Calculated properties

## hexagonal CaSrNI (space group P-6m2, No. 187), neutral missing Sr atom (v_Sr), 32-atom supercell
r2SCAN results
net spin moment of the cell: 2 μB
largest spin moment on one atom: 0.593 μB

## fergusonite NbLaO4, Hf incorporated on the Nb sublattice (Hf_Nb), substituted fraction x = 1/4
r2SCAN results
net spin moment of the cell: 1 μB
largest spin moment on one atom: 0.279 μB

## tetragonal MnY2AsO8 (space group I-4m2, No. 119), neutral missing O atom (v_O) (next to 1 As), 36-atom supercell
r2SCAN results
net spin moment of the cell: 6 μB
largest spin moment on one atom: 1.540 μB

## trigonal In3N2As (space group P3m1, No. 156), Sn incorporated on the As sublattice (Sn_As) (site 2 of 2), substituted fraction x = 1/6
r2SCAN+D3(BJ)-ATM results
remark: doubtful
net spin moment of the cell: 0.125 μB
largest spin moment on one atom: 0.028 μB

## tetragonal Mg4CsAs3 (space group P4/mmm, No. 123), S incorporated on the As sublattice (S_As) (8-fold site), substituted fraction x = 1/12
PBE0 results
remark: doubtful
net spin moment of the cell: 0.000 μB
largest spin moment on one atom: 0.000 μB

## tetragonal Sr3BaS4 (space group P4/mmm, No. 123), neutral missing Sr atom (v_Sr) (site 2 of 2), 32-atom supercell
PBEsol results
remark: doubtful: the moment doesn't fit the electron count, so bands are partly filled on this k-mesh
net spin moment of the cell: 1.484 μB
largest spin moment on one atom: 0.193 μB

## InGa3Te2Se2 (space group R3m), neutral In vacancy, 32-atom cell
r2SCAN+D3(BJ) results
remark: doubtful: the moment doesn't fit the electron count, so bands are partly filled on this k-mesh
net spin moment of the cell: 0.677 μB
largest spin moment on one atom: 0.148 μB

## rhombohedral Sb2Se2Te (space group R3m, No. 160), Re incorporated on the Sb sublattice (Re_Sb) (next to 6 Se), 7.14% Re doping
r2SCAN results
net spin moment of the cell: 2 μB
largest spin moment on one atom: 1.283 μB

## thortveitite-type In2Ge2O7, Co incorporated on the Ge sublattice (Co_Ge), substituted fraction x = 1/8
TM results
net spin moment of the cell: 4.999 μB
largest spin moment on one atom: 3.093 μB

## hexagonal IrCsS2 (space group P6_3/mmc, No. 194), As incorporated on the S sublattice (As_S), substituted fraction x = 1/16
TASK results
remark: doubtful: the moment doesn't fit the electron count, so bands are partly filled on this k-mesh
net spin moment of the cell: 0.793 μB
largest spin moment on one atom: 0.128 μB

## orthorhombic AlGa5N6 (space group C222, No. 21), neutral missing Ga atom (v_Ga) (site 1 of 3), 24-atom supercell
r2SCAN results
remark: doubtful: the cell, or its vacuum, may be too small for this result
net spin moment of the cell: 1 μB
largest spin moment on one atom: 0.417 μB

## scheelite-type VScO4, Nb incorporated on the Sc sublattice (Nb_Sc), substituted fraction x = 1/8
PBEsol+U results
net spin moment of the cell: 1.999 μB
largest spin moment on one atom: 0.982 μB

## K5AuI4 (space group I4/mmm), neutral K vacancy (next to 4 Au and 2 I), 30-atom cell
PBEsol results
remark: doubtful
net spin moment of the cell: 0.332 μB
largest spin moment on one atom: 0.053 μB

## B3 BeSe, C incorporated on the Se sublattice (C_Se), substituted fraction x = 1/27
r2SCAN+rVV10 results
remark: doubtful: the moment doesn't fit the electron count, so bands are partly filled on this k-mesh
net spin moment of the cell: 1.185 μB
largest spin moment on one atom: 0.323 μB

## rhombohedral TlNa2SbI6 (space group R3, No. 146), neutral missing I atom (v_I) (site 2 of 2), 30-atom supercell
optPBE-vdW results
net spin moment of the cell: 1 μB
largest spin moment on one atom: 0.308 μB

## tetragonal AlNaSe2 (space group I-42d, No. 122), Br incorporated on the Se sublattice (Br_Se), substituted fraction x = 1/16
mTASK results
net spin moment of the cell: 0.996 μB
largest spin moment on one atom: 0.150 μB

## K2Li2PbO4 (space group C2/m), neutral K vacancy, 27-atom cell
r2SCAN results
net spin moment of the cell: 1 μB
largest spin moment on one atom: 0.532 μB

## La2FeSnO6 (space group R-3), Y substituting for La, 1 in 6
r2SCAN results
remark: not the ground state
net spin moment of the cell: 12 μB
largest spin moment on one atom: 3.568 μB

## orthorhombic Mg4STe3 (space group Pmm2, No. 25), P incorporated on the S sublattice (P_S), substituted fraction x = 1/4
BLYP results
net spin moment of the cell: 0.995 μB
largest spin moment on one atom: 0.276 μB

## monoclinic Sr2GeO4 (space group P2_1/c, No. 14), Bi incorporated on the Sr sublattice (Bi_Sr) (8-fold site), substituted fraction x = 1/8
PBEsol+D3(BJ) results
net spin moment of the cell: 1 μB

## Al4PAs3 (space group I-42m), Ge substituting for P, 1 in 5
PBEsol results
remark: doubtful
net spin moment of the cell: 0.295 μB
largest spin moment on one atom: 0.038 μB

## ZrSn3S7Se (space group P1), As substituting for S (site 3 of 7), 1 in 14
r2SCAN+D3(BJ)-ATM results
net spin moment of the cell: 1 μB
largest spin moment on one atom: 0.422 μB

## monoclinic Al5GaAs3Sb3 (space group Pm, No. 6), neutral missing Sb atom (v_Sb) (site 3 of 3), 24-atom supercell
MGGAC results
remark: doubtful
net spin moment of the cell: 0.333 μB
largest spin moment on one atom: 0.038 μB

## RbCrS2O8 (space group P-3), N substituting for O (4-fold site), 1 in 24
PBEsol results
net spin moment of the cell: 8 μB
largest spin moment on one atom: 2.292 μB

## trigonal VZrI6 (space group P-31m, No. 162), neutral missing I atom (Va_I), 24-atom supercell
r2SCAN+D3(BJ) results
remark: not the ground state
net spin moment of the cell: 8 μB
largest spin moment on one atom: 2.637 μB

## NiRhF6 (space group P312), neutral H interstitial, 24-atom cell
r2SCAN+rVV10 results
net spin moment of the cell: 8 μB
largest spin moment on one atom: 1.805 μB

## monoclinic Ba2TeS4 (space group P2_1/m, No. 11), Cl incorporated on the S sublattice (Cl_S) (site 1 of 3), substituted fraction x = 1/16
PBEsol results
net spin moment of the cell: 0.929 μB
largest spin moment on one atom: 0.056 μB

## alpha-MgLiN (space group F-43m, No. 216), neutral missing N atom (v_N), 48-atom supercell
mBEEF results
remark: doubtful
net spin moment of the cell: 0.926 μB

## CrAs2 (space group Pnn2), neutral As vacancy, 36-atom cell
r2SCAN results
remark: doubtful: the moment doesn't fit the electron count, so bands are partly filled on this k-mesh
net spin moment of the cell: 0.852 μB
largest spin moment on one atom: 3.004 μB

## K2NiF4-type Ca2SiO4, Co incorporated on the Si sublattice (Co_Si), substituted fraction x = 1/5
r2SCAN results
net spin moment of the cell: 5 μB
largest spin moment on one atom: 3.233 μB

## wurtzite ZnSe (space group P6_3mc, No. 186), W incorporated on the Zn sublattice (W_Zn), substituted fraction x = 1/18
r2SCAN results
net spin moment of the cell: 3.971 μB
largest spin moment on one atom: 2.313 μB

## monoclinic SbFeO2F2 (space group C2/c, No. 15), Ti incorporated on the Sb sublattice (Ti_Sb), substituted fraction x = 1/6
r2SCAN results
remark: doubtful
net spin moment of the cell: 0.066 μB
largest spin moment on one atom: 4.079 μB